Calculated properties

At the PET-OMAD-S (machine-learned potential) level, Pt5Li (space group P6/mmm) shows an incompressibility of 191 GPa.
According to PET-OMAD-S (machine-learned potential), silicon-I (pressurized to 6 GPa) has an incompressibility of 113 GPa. In the lab, Si (Fd-3m) at ambient pressure shows a bulk modulus of 97.9 GPa (diamond anvil XRD).